Task: estimate the SG4 result for La2Cs2SeSTe2 (Pm).
Answer: energy of mixing from LaCsSeTe and LaCsSTe in the R3m structure 1.410 meV/atom

Task: estimate the SG4 result for rhombohedral ordered LaCsSe<sub>0.25</sub>S<sub>0.75</sub>Te (R3m).
Answer: energy of mixing from LaCsSeTe and LaCsSTe in the R3m structure 1.158 meV/atom